DFT results

Q: What does transition-state theory on HSE06-D3(BJ)//r2SCAN+rVV10 give for the reaction BH* → B* + H* (decomposition of an adsorbed fragment; the group's H moves to a surface Si atom that is two bonds from its site) bridging the two atoms of one dimer (Si and Si) on Si(001) 2×1 surface without co-adsorbates (2.36 nm² surface cell) (remark: r2SCAN+rVV10 missed its lab check on barriers)?
A: The log k (base 10, s⁻¹), 400 °C is -0.2, the log k (base 10, s⁻¹), 600 °C is 2.8, the log k (base 10, s⁻¹), 800 °C is 4.7 and the log k (base 10, s⁻¹), 1000 °C is 6.0.